{"compound": "Ga4BAs5", "space_group": "R3m", "system": "neutral V_Ga (site 1 of 4), calculated in a cell of 40 atoms", "method": "HSE06", "calculated HOMO-LUMO gap [eV]": 0.000}
{"compound": "CuSiO3", "space_group": "Pmma", "system": "As substituting for Cu, 1 in 6", "method": "DD-r2SCANH", "remark": "not the ground state", "calculated HOMO-LUMO gap [eV]": 1.555, "net spin magnetic moment per cell [Bohr magnetons]": 4, "highest spin magnetic moment among all atomic sites [Bohr magnetons]": 0.790}
{"compound": "delafossite silver indium oxide", "system": "Hg_In, 1/7 substitution", "method": "GGA-PBEsol", "calculated HOMO-LUMO gap [eV]": 0.000}
{"compound": "tantalum monoarsenide", "space_group": "I4_1md", "method": "HSE06", "calculated HOMO-LUMO gap [eV]": 0.000}
{"compound": "In4Ga3P2As5", "space_group": "Cm", "system": "Ge_P (site 2 of 2), 1/6 substitution", "method": "GGA-PBEsol", "calculated HOMO-LUMO gap [eV]": 0.000}
{"compound": "RuSn intermetallic", "space_group": "Pm-3m", "method": "HSE06", "calculated HOMO-LUMO gap [eV]": 0.000}
{"compound": "Ti4AlN3 MAX phase", "system": "Cu_Ti (6-fold site), with 12.5% copper", "method": "HSE06", "calculated HOMO-LUMO gap [eV]": 0.000}
{"compound": "Te2As2S", "system": "Sb substituting for Te (site 1 of 2) in a sheet, 1 in 12", "method": "TM", "remark": "doubtful", "calculated HOMO-LUMO gap [eV]": 0.000}
{"compound": "indium telluride In7Te10", "space_group": "R32", "system": "Ni_In (site 1 of 3), 1/14 substitution", "method": "GGA-PBEsol", "calculated HOMO-LUMO gap [eV]": 0.000}
{"compound": "Y4CSn2", "space_group": "I4/mmm", "system": "neutral V_Y (10-fold site), calculated in a cell of 35 atoms", "method": "HSE06", "calculated HOMO-LUMO gap [eV]": 0.000}
{"compound": "In2Al2As3Sb", "space_group": "Amm2", "method": "WC", "calculated HOMO-LUMO gap [eV]": 0.048}
{"compound": "Ag2SbBS4", "space_group": "Pmn2_1", "system": "neutral B_S (site 1 of 3), calculated in a cell of 32 atoms", "method": "r2SCAN50", "calculated HOMO-LUMO gap [eV]": 2.869, "net spin magnetic moment per cell [Bohr magnetons]": 1, "highest spin magnetic moment among all atomic sites [Bohr magnetons]": 0.198}
{"compound": "In7GaP5As3", "space_group": "P3m1", "system": "neutral P vacancy (site 3 of 5), 48-atom cell", "method": "r²SCAN", "remark": "doubtful: the moment doesn't fit the electron count, so bands are partly filled on this k-mesh", "calculated HOMO-LUMO gap [eV]": 0.000}
{"compound": "ordered In0.875Ga0.125As0.5Sb0.5", "space_group": "Pm", "system": "Te_As (site 4 of 4), 1/8 substitution", "method": "r2SCAN+D3(BJ)-ATM", "calculated HOMO-LUMO gap [eV]": 0.000}
{"compound": "cesium sodium gold fluoride Cs2NaAuF6", "space_group": "I4/mmm", "system": "Cl_F (6-fold site), 1/18 substitution", "method": "DD-RSH-CAM", "calculated HOMO-LUMO gap [eV]": 6.178}
{"compound": "ordered W0.25Mo0.75S1.5Se0.5", "space_group": "Imm2", "system": "neutral H_i, calculated in a cell of 24 atoms", "method": "HSEsol", "calculated HOMO-LUMO gap [eV]": 0.000}
{"compound": "K2PtCl6-type rubidium hexachlorozirconate", "system": "neutral Cl_i, calculated in a cell of 36 atoms", "method": "RS-DDH", "calculated HOMO-LUMO gap [eV]": 2.960, "net spin magnetic moment per cell [Bohr magnetons]": 1, "highest spin magnetic moment among all atomic sites [Bohr magnetons]": 0.466}
{"compound": "InNH5OF4", "space_group": "P-1", "system": "neutral H vacancy (site 2 of 5), 24-atom cell", "method": "HSE06", "calculated HOMO-LUMO gap [eV]": 3.999, "net spin magnetic moment per cell [Bohr magnetons]": 1, "highest spin magnetic moment among all atomic sites [Bohr magnetons]": 0.775}
{"compound": "ordered Si0.5Ge0.375Sn0.125", "space_group": "C2", "system": "Sb_Sn, 1/6 substitution", "method": "LDA", "calculated HOMO-LUMO gap [eV]": 0.000}
{"compound": "Ga4Al2N3P3", "space_group": "P2", "system": "Si substituting for Al (site 1 of 2), 1 in 8", "method": "HSE06", "calculated HOMO-LUMO gap [eV]": 0.000}
{"compound": "RbMg4Bi3", "space_group": "P4/mmm", "system": "Sr substituting for Rb, 1 in 4", "method": "LDA", "calculated HOMO-LUMO gap [eV]": 0.000}
{"compound": "ordered Hf0.5Ti0.5S1.25Se0.75", "space_group": "Pm", "method": "r2SCAN+D3(BJ)", "calculated HOMO-LUMO gap [eV]": 0.171}
{"compound": "ordered HgS0.5Te0.5", "space_group": "P-4m2", "system": "Cl_Te, 1/8 substitution", "method": "vdW-DF3-opt2", "calculated HOMO-LUMO gap [eV]": 0.000}
{"compound": "L12 Pd3Sn", "space_group": "Pm-3m", "system": "Ni substituting for Pd, 2.08% Ni", "method": "GGA-PBEsol", "calculated HOMO-LUMO gap [eV]": 0.000}
{"compound": "CoB2SnO6", "space_group": "R-3", "method": "optB88-vdW", "calculated HOMO-LUMO gap [eV]": 0.701}
{"compound": "copper cobalt tin sulfide CuCoSnS4", "space_group": "Imma", "system": "Sb_Co, 1/4 substitution", "method": "HSE06", "remark": "doubtful: the moment doesn't fit the electron count, so bands are partly filled on this k-mesh", "calculated HOMO-LUMO gap [eV]": 0.000, "net spin magnetic moment per cell [Bohr magnetons]": 0.500, "highest spin magnetic moment among all atomic sites [Bohr magnetons]": 0.818}
{"compound": "Ga7N3P4", "space_group": "Cm", "method": "r²SCAN", "calculated HOMO-LUMO gap [eV]": 0.000}
{"compound": "yttrium scandium aluminum nitride Y3Sc2Al2N7", "space_group": "C2/m", "system": "As_N (next to 3 Al and 3 Y), 1/21 substitution", "method": "MS-B86bl", "calculated HOMO-LUMO gap [eV]": 0.000}
{"compound": "tin germanide SnGe5", "space_group": "P6_3mc", "system": "B_Ge (site 3 of 5), 1/40 substitution", "method": "HSE06", "calculated HOMO-LUMO gap [eV]": 0.000}
{"compound": "hexagonal InGaO3", "space_group": "P63/mmc", "system": "P substituting for In, 1 in 8", "method": "HSE06", "calculated HOMO-LUMO gap [eV]": 1.640}
{"compound": "diindium trisulfide", "space_group": "I4_1/amd", "system": "As_S (site 1 of 3), 1/24 substitution", "method": "r2SCAN+rVV10", "calculated HOMO-LUMO gap [eV]": 0.000}
{"compound": "scheelite-type yttrium vanadate", "system": "H_O, with 6.25% hydrogen", "method": "GW (G₀W₀@r2SCAN)", "calculated HOMO-LUMO gap [eV]": 2.268}